Relaxed structures from a DFT study of these cases:
- As on Ga's site with added H near the interface of Al2O3 on As-terminated In0.5Ga0.5As(001)
- As on Ga's site near the interface of Al2O3 on As-terminated In0.5Ga0.5As(001)

They can include metastable forms and reference structures, such as a clean host or a free molecule. Learned potentials proposed many of the starting structures, and made any amorphous part.

A periodic cell (Al58As57Ga23H5In24O81, charge +1), relaxed in HSE06:
248
Lattice="11.849 0 0 0 11.7451 0 -0.5169 -0.4714 31.2563" pbc="T T T"
As 0.913 0.761 0.222
As 7.955 2.1 0.243
As 4.159 4.758 0.211
As 8.112 7.774 0.269
As 10.657 4.879 0.392
H 5.262 5.789 0.392
As 0.662 6.548 0.474
As 3.45 9.373 0.647
As 9.589 9.724 0.643
In 11.81 2.799 1.545
In 5.788 8.766 1.54
Ga 2.651 11.512 1.591
Ga 8.522 0.042 1.735
In 5.721 2.981 1.667
Ga 2.618 5.784 1.872
Ga 9.006 5.973 1.855
In 11.692 8.653 1.864
As 4.11 1.354 2.997
As 10.085 1.435 3.092
As 7.383 4.448 3.101
As 4.182 7.242 3.167
As 7.241 10.221 3.189
As 1.405 4.19 3.266
As 1.387 10.176 3.29
As 10.142 7.331 3.499
In 5.655 -0.033 4.619
Ga 2.85 2.808 4.622
Ga 8.689 2.871 4.566
In 11.583 11.67 4.641
In 5.703 5.758 4.659
Ga 2.8 8.688 4.66
Ga 8.643 8.801 4.734
In 11.705 5.688 4.766
As 1.399 1.412 6.054
As 7.308 1.41 6.073
As 7.262 7.276 6.12
As 4.122 10.215 6.125
As 4.174 4.25 6.153
As 10.005 4.282 6.162
As 1.443 7.226 6.16
As 10.025 10.236 6.171
Ga 2.76 -0.003 7.515
Ga 8.657 -0.042 7.581
In 5.764 2.824 7.642
In 11.668 2.837 7.588
Ga 2.791 5.742 7.582
Ga 8.617 5.802 7.574
In 5.712 8.745 7.607
In 11.64 8.706 7.568
As 1.358 10.329 8.922
As 9.998 7.247 9.031
As 4.144 1.362 9.103
As 10.043 1.392 9.051
As 1.42 4.302 9.083
As 7.282 4.349 9.131
As 4.121 7.231 9.051
As 7.311 10.221 9.064
Ga 2.776 8.895 10.272
In 11.619 -0.083 10.521
Ga 8.72 2.87 10.519
In 11.576 5.735 10.464
Ga 8.659 8.735 10.521
In 5.756 -0.092 10.591
Ga 2.748 2.812 10.558
In 5.635 5.789 10.624
As 1.071 7.698 11.531
As 4.175 10.065 11.945
As 1.373 1.367 12.007
As 7.362 1.437 12.017
As 7.315 7.214 12.011
As 10.011 10.227 12.005
As 10.127 4.225 12.057
As 4.146 4.17 12.187
H 2.061 6.922 12.366
Ga 2.793 -0.181 13.294
Ga 8.666 5.68 13.402
Ga 8.712 -0.017 13.475
In 5.69 8.575 13.544
In 11.558 8.753 13.486
In -0.167 2.75 13.627
In 5.844 2.775 13.654
As 2.55 5.376 13.69
As 4.173 1.153 14.819
As 10.027 7.079 14.843
As 1.428 10.204 14.791
As 7.395 10.185 14.855
As 3.997 6.926 14.968
As 7.368 4.373 15.094
As 10.126 1.292 15.166
As 1.425 3.968 15.394
Ga 2.803 8.764 16.232
Ga 8.779 8.693 16.272
In 5.663 11.438 16.381
Ga 8.72 2.869 16.523
In 11.538 5.732 16.52
Ga 2.869 2.247 16.58
In 5.559 5.592 16.639
In -0.08 11.445 16.611
As 0.722 7.941 17.493
As 6.574 7.893 17.486
H 8.456 0.258 17.753
As 7.333 1.28 17.799
As 4.611 3.396 17.837
As 4.629 9.484 17.792
As 2.142 0.32 17.877
As 10.608 9.413 17.888
As 9.996 4.463 18.264
H 1.071 7.675 18.942
Al 3.029 3.924 19.473
O 9.645 -0.261 19.746
O 1.429 4.642 19.756
O 6.887 5.89 19.831
Al -0.139 3.72 19.884
Al 6.922 7.838 19.902
O 0.025 1.934 19.955
Al 8.639 5.701 19.99
Al 1.585 1.009 20.115
Al 7.496 1.715 20.237
O 6.951 9.622 20.157
O 4.598 0.33 20.306
O 8.783 7.477 20.398
Al 10.431 1.031 20.518
O 9.163 2.318 20.531
Al 8.372 10.647 20.512
O 2.766 2.444 20.612
O 3.84 5.157 20.557
Al 4.523 1.946 20.747
O 6.128 2.765 20.725
Al 5.695 10.831 20.71
Al 5.488 5.746 20.891
O 7.191 0.141 21.013
Al 2.151 5.827 21.052
O 5.467 7.515 21.089
O 1.131 -0.133 21.332
O 2.653 7.506 21.415
O 11.172 3.845 21.6
O 8.76 4.942 21.608
O 0.415 6.363 21.607
Al 9.852 8.225 21.673
O -0.297 8.86 21.861
O 9.148 9.852 21.882
Al 9.357 3.307 22.029
Al 4.155 8.312 22.026
O 4.762 10.029 22.044
O 10.513 0.731 22.294
O 6.256 5.113 22.406
Al 1.099 7.829 22.4
Al 0.646 10.374 22.399
O 4.42 2.647 22.486
Al 6.191 3.31 22.47
O 2.018 4.746 22.502
Al 0.217 4.964 22.644
O 7.813 2.537 22.653
Al 2.742 3.196 22.799
Al 7.936 5.873 22.93
O 9.276 7.149 22.99
O 1.942 9.375 23.041
Al 9.732 10.823 23.241
Al 11.433 1.83 23.345
O 1.256 2.426 23.323
Al 4.801 10.966 23.613
O 10.124 2.989 23.681
O 4.118 7.711 23.727
O 5.904 0.737 23.756
O 11.405 10.703 23.84
O 8.478 0.006 24.031
Al 7.487 1.468 24.025
O 3.554 0.504 24.137
O 1.253 7.272 24.095
O 7.094 7.024 24.246
O 6.126 3.142 24.315
O -0.385 5.154 24.326
O 8.329 4.835 24.389
O 6.136 9.998 24.394
Al 4.656 1.924 24.457
O 9.042 9.421 24.523
O 3.247 3.285 24.628
Al 8.806 7.699 24.628
Al 2.59 8.55 24.572
Al 5.4 7.17 24.8
Al 9.976 4.277 24.907
O 3.771 9.955 24.866
O -0.006 1.375 25.013
Al 7.716 10.437 24.979
Al 6.688 4.623 25.107
Al 1.536 2.369 25.227
O 5.119 5.464 25.27
Al 0.831 6.07 25.337
Al -0.123 -0.305 25.415
Al 3.031 -0.31 25.689
O 7.909 1.658 25.814
Al 3.611 4.602 25.824
O 1.366 10.728 25.949
O 2.488 5.887 25.953
O 9.588 6.966 25.955
Al 5.326 9.832 26.014
O 1.002 3.671 26.245
O 2.475 1.29 26.294
O 4.954 1.964 26.272
O 5.337 8.074 26.329
O 2.232 8.419 26.323
O 10.333 0.037 26.497
O 9.873 3.44 26.455
Al 9.531 1.657 26.618
O 7.114 10.242 26.612
Al 6.568 2.328 26.766
O 6.828 4.09 26.755
O 0.307 6.691 26.921
O 4.426 11.1 26.889
Al 10.596 7.54 27.243
O 11.154 9.24 27.267
Al 1.145 9.538 27.349
Al 3.51 2.025 27.548
O 3.522 3.843 27.462
Al 2.16 6.97 27.484
Al 1.121 3.648 27.984
Al 10.636 10.811 28
Al 5.217 7.606 28.065
Al 9.703 3.702 28.311
O 3.846 6.516 28.258
Al 7.697 10.012 28.275
O 9.387 1.928 28.383
O 6.912 2.011 28.426
Al 6.767 4.836 28.354
O 6.599 6.57 28.441
O 8.407 8.459 28.385
O 0.475 11.107 28.387
O 1.865 2.12 28.622
O 11.366 4.097 28.68
O 1.697 5.279 28.706
O 1.791 8.435 28.662
O 9.058 11.11 28.723
Al 4.762 11.212 28.654
O 8.472 4.904 28.764
O 10.341 6.75 28.828
O 4.714 9.147 28.792
O 4.466 1.328 28.909
Al 3.628 4.882 28.981
O 6.556 11.166 29.027
Al 8.446 6.854 29.101
Al 8.009 0.801 29.213
O 5.436 4.084 29.22
O 2.988 11.033 29.19
Al -0.078 5.732 29.327
Al 1.56 0.449 29.352
Al 3.068 9.272 29.588
Al 5.685 2.345 29.695
H 9.484 9.458 30.469

A periodic cell (Al58As57Ga23H5In24O81, net moment 1 μB), relaxed in HSE06:
248
Lattice="11.849 0 0 0 11.7451 0 -0.5169 -0.4714 31.2563" pbc="T T T"
As 0.942 0.746 0.228
As 7.96 2.087 0.232
As 4.17 4.728 0.194
As 8.135 7.755 0.269
As 10.68 4.854 0.393
H 5.274 5.758 0.372
As 0.686 6.522 0.479
As 3.48 9.356 0.641
As 9.616 9.705 0.636
In 5.814 8.74 1.546
In -0.016 2.777 1.555
Ga 2.678 11.489 1.597
Ga 8.545 0.021 1.731
In 5.741 2.959 1.673
Ga 2.652 5.745 1.874
Ga 9.032 5.95 1.857
In 11.715 8.629 1.87
As 4.141 1.324 3.007
As 10.114 1.401 3.091
As 7.41 4.426 3.102
As 4.218 7.207 3.166
As 7.277 10.191 3.192
As 1.451 4.147 3.271
As 1.417 10.149 3.292
As 10.172 7.302 3.504
In 5.693 -0.062 4.629
Ga 8.723 2.843 4.564
Ga 2.881 2.76 4.657
In 5.747 5.738 4.68
Ga 2.837 8.654 4.658
In 11.615 11.64 4.655
In 11.766 5.669 4.757
Ga 8.681 8.775 4.753
As 1.441 1.34 6.094
As 7.354 1.377 6.072
As 10.08 4.244 6.129
As 7.316 7.249 6.148
As 4.166 10.164 6.118
As 4.208 4.227 6.162
As 1.482 7.209 6.166
As 10.07 10.203 6.193
Ga 2.798 -0.113 7.558
Ga 8.7 -0.069 7.604
In 5.807 2.792 7.641
In 11.703 2.796 7.6
Ga 2.829 5.727 7.599
Ga 8.74 5.777 7.557
In 5.748 8.72 7.636
In 11.693 8.684 7.61
As 7.431 4.293 9.045
As 1.418 10.224 9.035
As 4.188 1.297 9.065
As 10.098 1.346 9.078
As 1.44 4.285 9.072
As 4.167 7.199 9.074
As 10.078 7.221 9.08
As 7.358 10.196 9.086
Ga 2.796 8.754 10.445
Ga 2.788 2.759 10.491
Ga 8.775 2.836 10.546
In 5.822 5.739 10.491
In 11.627 5.688 10.545
In -0.166 -0.102 10.578
In 5.786 -0.117 10.608
Ga 8.713 8.718 10.561
As 4.335 4.1 11.892
As 1.26 7.413 11.855
As 1.392 1.424 12.026
As 7.391 1.416 12.033
As 7.316 7.242 12.021
As 4.206 10.075 11.998
As 10.13 4.206 12.104
As 10.091 10.182 12.05
H 4.015 6.959 12.173
As 3.056 6.1 13.012
Ga 2.814 -0.128 13.304
Ga 8.675 5.721 13.412
Ga 8.796 0.007 13.497
In 5.822 2.783 13.632
In 5.793 8.691 13.63
In 11.604 8.694 13.591
In -0.06 2.877 13.733
As 1.411 10.293 14.817
As 4.104 1.256 14.857
As 9.991 7.096 14.928
As 7.442 10.298 14.917
As 4.04 7.196 15.015
As 7.322 4.42 15.075
As 10.155 1.371 15.157
As 1.514 4.287 15.267
Ga 8.771 8.755 16.324
Ga 2.764 8.921 16.331
In 5.623 -0.208 16.385
Ga 2.654 2.465 16.506
Ga 8.709 2.932 16.498
In 11.557 5.692 16.53
In -0.108 -0.224 16.642
In 5.487 5.63 16.626
As 6.53 7.943 17.496
As 0.694 7.964 17.511
H 8.438 0.316 17.735
As 7.325 1.346 17.776
As 4.538 3.412 17.803
As 2.134 0.453 17.851
As 10.611 9.466 17.924
As 4.642 9.601 17.869
As 9.956 4.505 18.281
H 1.063 7.743 18.964
Al 2.99 3.948 19.464
O 9.595 -0.237 19.753
O 1.393 4.66 19.766
O 6.858 5.902 19.835
Al -0.181 3.74 19.877
Al 6.894 7.845 19.902
O -0.008 1.953 19.971
Al 8.611 5.71 19.99
Al 1.559 1.034 20.112
Al 7.469 1.734 20.205
O 6.927 9.62 20.175
O 4.527 0.364 20.32
O 8.751 7.486 20.408
Al 10.397 1.046 20.516
O 9.132 2.33 20.538
Al 8.324 10.666 20.517
O 3.808 5.171 20.564
Al 5.624 10.831 20.635
Al 4.505 1.984 20.735
O 2.729 2.494 20.683
O 6.113 2.796 20.715
Al 5.46 5.753 20.89
O 7.124 0.16 20.965
Al 2.119 5.841 21.054
O 5.437 7.52 21.092
O 1.111 -0.12 21.323
O 2.621 7.52 21.416
O 11.142 3.858 21.604
O 8.732 4.956 21.615
O 0.384 6.379 21.615
Al 9.822 8.245 21.668
O -0.325 8.878 21.863
O 9.12 9.874 21.883
Al 9.331 3.322 22.027
Al 4.128 8.324 22.016
O 4.725 10.041 22.02
O 10.489 0.736 22.294
O 6.233 5.129 22.412
Al 1.069 7.843 22.402
Al 0.626 10.389 22.391
O 4.42 2.658 22.49
Al 6.178 3.325 22.465
O 1.99 4.756 22.504
Al 0.193 4.974 22.642
O 7.793 2.549 22.658
Al 2.711 3.182 22.714
Al 7.917 5.891 22.928
O 9.259 7.165 22.992
O 1.915 9.389 23.042
Al 9.72 10.848 23.23
Al 11.413 1.842 23.336
O 1.236 2.429 23.302
Al 4.785 10.978 23.586
O 10.101 2.994 23.681
O 4.095 7.722 23.72
O 5.887 0.744 23.762
O 11.39 10.719 23.837
O 8.458 0.017 24.025
Al 7.466 1.48 24.024
O 3.533 0.513 24.118
O 1.231 7.285 24.098
O 7.077 7.036 24.249
O 6.114 3.151 24.317
O 11.443 5.163 24.326
Al 4.632 1.941 24.434
O 8.314 4.851 24.388
O 6.117 10.001 24.374
O 9.03 9.431 24.525
O 3.222 3.289 24.605
Al 8.794 7.71 24.63
Al 2.572 8.561 24.565
Al 5.378 7.177 24.788
Al 9.957 4.285 24.901
O 3.754 9.966 24.852
O -0.018 1.393 25.006
Al 7.695 10.442 24.961
Al 6.671 4.637 25.098
Al 1.535 2.388 25.198
O 5.099 5.472 25.261
Al 0.818 6.071 25.331
Al -0.131 -0.286 25.406
Al 3.017 -0.298 25.671
O 7.896 1.667 25.812
Al 3.589 4.602 25.801
O 2.479 5.899 25.946
O 1.353 10.739 25.944
O 9.575 6.978 25.96
Al 5.307 9.839 25.993
O 0.996 3.686 26.228
O 2.459 1.301 26.278
O 4.937 1.975 26.259
O 5.318 8.082 26.317
O 2.224 8.432 26.319
O 10.327 0.049 26.491
O 9.861 3.45 26.45
Al 9.52 1.666 26.609
O 7.097 10.243 26.596
O 6.817 4.102 26.746
Al 6.551 2.341 26.753
O 0.3 6.697 26.917
O 4.411 11.108 26.875
Al 10.592 7.546 27.243
O 11.147 9.245 27.269
Al 1.138 9.55 27.346
O 3.507 3.849 27.447
Al 3.5 2.031 27.531
Al 2.152 6.98 27.474
Al 1.117 3.653 27.967
Al 10.628 10.82 27.991
Al 5.209 7.612 28.051
Al 9.696 3.707 28.304
Al 6.761 4.846 28.344
O 3.837 6.524 28.252
Al 7.686 10.016 28.257
O 9.377 1.934 28.376
O 6.899 2.019 28.415
O 6.592 6.579 28.433
O 8.399 8.466 28.383
O 0.466 11.117 28.383
O 1.855 2.124 28.61
Al 4.753 11.218 28.638
O 11.361 4.101 28.666
O 1.691 5.281 28.7
O 1.784 8.443 28.659
O 9.046 11.114 28.709
O 8.466 4.91 28.759
O 10.34 6.754 28.83
O 4.71 9.154 28.779
O 4.455 1.335 28.896
Al 3.619 4.885 28.966
O 6.546 11.173 29.01
Al 8.442 6.86 29.099
Al 7.997 0.805 29.197
O 5.429 4.091 29.203
O 2.983 11.034 29.183
Al 1.558 0.454 29.346
Al -0.082 5.729 29.329
Al 3.068 9.274 29.583
Al 5.673 2.352 29.686
H 9.512 9.434 30.461

A periodic cell (Al58As57Ga23H5In24O81, charge -1), relaxed in HSE06:
248
Lattice="11.849 0 0 0 11.7451 0 -0.5169 -0.4714 31.2563" pbc="T T T"
As 0.948 0.749 0.223
As 7.959 2.088 0.222
As 4.171 4.716 0.181
As 8.138 7.752 0.261
As 10.682 4.847 0.384
H 5.276 5.746 0.362
As 0.685 6.521 0.473
As 3.482 9.357 0.635
As 9.62 9.7 0.627
In 5.812 8.736 1.549
In -0.013 2.775 1.557
Ga 2.678 11.486 1.6
Ga 8.55 0.017 1.724
In 5.744 2.95 1.677
Ga 2.654 5.738 1.861
Ga 9.034 5.943 1.851
In 11.713 8.624 1.875
As 4.144 1.317 3.007
As 10.116 1.395 3.083
As 7.413 4.421 3.099
As 4.218 7.193 3.154
As 7.283 10.19 3.182
As 1.458 4.147 3.263
As 1.417 10.144 3.291
As 10.17 7.293 3.502
In 5.699 -0.07 4.633
Ga 8.729 2.835 4.565
Ga 2.886 2.762 4.658
In 5.744 5.731 4.682
Ga 2.839 8.639 4.654
In 11.615 11.637 4.659
In -0.076 5.663 4.761
Ga 8.68 8.769 4.754
As 1.44 1.346 6.082
As 7.359 1.373 6.069
As 10.09 4.232 6.123
As 7.309 7.246 6.141
As 4.174 10.139 6.102
As 4.212 4.222 6.168
As 1.483 7.204 6.169
As 10.07 10.197 6.191
Ga 8.739 5.766 7.547
Ga 2.801 11.619 7.525
Ga 8.704 -0.074 7.611
In 11.717 2.8 7.617
Ga 2.829 5.724 7.618
In 11.692 8.679 7.624
In 5.817 2.787 7.654
In 5.742 8.703 7.653
As 4.194 1.256 9.028
As 7.441 4.297 9.043
As 1.422 10.238 9.014
As 10.107 1.342 9.079
As 1.455 4.277 9.094
As 4.167 7.189 9.097
As 10.066 7.208 9.067
As 7.358 10.188 9.086
Ga 2.778 8.765 10.446
Ga 2.852 2.731 10.484
In 5.798 5.683 10.525
In -0.158 -0.11 10.587
In 5.789 -0.119 10.615
Ga 8.787 2.84 10.551
In 11.644 5.722 10.555
Ga 8.708 8.704 10.569
As 1.228 7.481 11.839
As 4.323 4.059 11.893
As 1.409 1.423 12.02
As 7.408 1.407 12.032
As 7.298 7.229 12.023
As 4.203 10.075 12.002
As 10.148 4.218 12.107
As 10.085 10.181 12.052
H 3.918 6.864 12.244
As 2.913 6.037 13.065
Ga 2.813 -0.13 13.32
Ga 8.672 5.723 13.416
Ga 8.796 -0.001 13.49
In 5.811 2.777 13.588
In 5.753 8.656 13.648
In 11.605 8.707 13.592
In -0.033 2.883 13.739
As 1.423 10.288 14.847
As 4.112 1.255 14.87
As 9.996 7.098 14.933
As 7.44 10.275 14.902
As 3.975 7.218 15.04
As 10.159 1.375 15.146
As 7.296 4.423 15.063
As 1.518 4.248 15.35
Ga 8.771 8.754 16.334
In 5.647 -0.212 16.373
Ga 2.791 8.936 16.391
Ga 8.707 2.945 16.468
In 11.559 5.697 16.545
In -0.11 -0.218 16.645
Ga 2.657 2.417 16.554
In 5.453 5.668 16.6
As 0.696 7.974 17.535
As 6.541 7.952 17.524
H 8.456 0.33 17.724
As 7.34 1.357 17.755
As 4.547 3.412 17.828
As 2.135 0.41 17.889
As 10.607 9.472 17.932
As 4.69 9.641 17.933
As 9.95 4.51 18.289
H 1.035 7.737 18.993
Al 2.984 3.958 19.462
O 9.586 -0.236 19.765
O 1.387 4.668 19.77
Al -0.186 3.741 19.873
O 6.864 5.897 19.852
Al 6.904 7.838 19.916
O -0.008 1.953 19.977
Al 8.617 5.705 19.994
Al 1.564 1.035 20.13
Al 7.471 1.733 20.176
O 6.936 9.602 20.211
O 4.497 0.383 20.341
O 8.759 7.479 20.421
Al 10.395 1.047 20.516
O 9.13 2.328 20.542
Al 8.31 10.669 20.527
O 3.804 5.176 20.571
Al 5.585 10.814 20.566
Al 4.513 2.014 20.703
O 2.718 2.512 20.708
O 6.133 2.806 20.711
O 7.096 0.163 20.924
Al 5.461 5.748 20.894
Al 2.115 5.847 21.055
O 5.437 7.511 21.103
O 1.106 -0.106 21.351
O 2.616 7.526 21.419
O 11.145 3.852 21.608
O 8.74 4.954 21.623
O 0.379 6.382 21.621
Al 9.821 8.251 21.672
O -0.326 8.882 21.869
O 9.121 9.881 21.891
Al 9.332 3.318 22.029
Al 4.128 8.325 22.01
O 4.711 10.041 22
O 10.485 0.738 22.298
O 6.238 5.128 22.422
Al 1.066 7.845 22.405
Al 0.623 10.39 22.4
O 4.431 2.671 22.481
Al 6.188 3.323 22.461
O 1.99 4.762 22.507
Al 0.194 4.972 22.641
O 7.8 2.551 22.67
Al 2.712 3.18 22.675
Al 7.922 5.893 22.927
O 9.261 7.169 22.998
O 1.909 9.39 23.05
Al 9.723 10.863 23.227
Al 11.42 1.848 23.327
O 1.24 2.438 23.293
Al 4.785 10.984 23.559
O 10.105 2.994 23.685
O 4.093 7.725 23.718
O 5.887 0.746 23.764
O 11.387 10.721 23.844
O 8.456 0.019 24.026
Al 7.465 1.482 24.028
O 3.532 0.519 24.105
O 1.232 7.285 24.101
O 6.117 3.151 24.319
O 11.443 5.165 24.325
O 7.078 7.035 24.254
Al 4.63 1.948 24.422
O 8.319 4.855 24.39
O 6.114 10 24.358
O 9.028 9.431 24.533
O 3.225 3.292 24.597
Al 8.794 7.712 24.633
Al 2.573 8.563 24.562
Al 5.377 7.18 24.783
O 3.754 9.973 24.842
Al 9.958 4.286 24.899
Al 7.69 10.44 24.949
O -0.006 1.399 24.998
Al 6.671 4.644 25.088
Al 1.545 2.398 25.182
O 5.098 5.476 25.257
Al 0.822 6.066 25.33
Al -0.125 -0.275 25.404
Al 3.019 -0.29 25.659
O 7.898 1.67 25.814
Al 3.589 4.604 25.791
O 2.484 5.904 25.944
O 1.357 10.746 25.942
O 9.575 6.979 25.963
Al 5.301 9.846 25.977
O 1.003 3.697 26.216
O 2.461 1.307 26.269
O 4.936 1.979 26.254
O 5.315 8.089 26.31
O 2.228 8.439 26.318
O 10.335 0.061 26.49
O 9.864 3.454 26.451
Al 9.519 1.673 26.61
O 7.09 10.247 26.585
Al 6.549 2.349 26.745
O 6.819 4.11 26.738
O 0.304 6.701 26.913
O 4.41 11.113 26.866
Al 10.597 7.55 27.239
O 11.15 9.25 27.266
Al 1.142 9.556 27.342
O 3.505 3.854 27.441
Al 3.502 2.034 27.522
Al 2.155 6.985 27.471
Al 1.123 3.661 27.957
Al 5.209 7.62 28.044
Al 10.63 10.825 27.987
O 3.839 6.53 28.249
Al 7.684 10.022 28.244
Al 9.699 3.713 28.306
Al 6.764 4.854 28.334
O 9.377 1.94 28.377
O 6.898 2.026 28.407
O 6.593 6.587 28.423
O 8.399 8.473 28.375
O 0.468 11.122 28.38
O 1.855 2.128 28.601
Al 4.753 11.223 28.628
O 11.366 4.107 28.657
O 1.694 5.288 28.693
O 1.786 8.449 28.656
O 9.044 11.12 28.697
O 8.468 4.918 28.751
O 10.343 6.761 28.827
O 4.711 9.161 28.773
O 4.455 1.34 28.889
Al 3.623 4.889 28.961
O 6.546 11.178 28.999
Al 8.444 6.868 29.094
Al 7.994 0.81 29.192
O 5.433 4.099 29.193
O 2.984 11.039 29.175
Al 1.56 0.46 29.342
Al -0.079 5.733 29.326
Al 3.07 9.279 29.58
Al 5.673 2.359 29.682
H 9.525 9.424 30.453
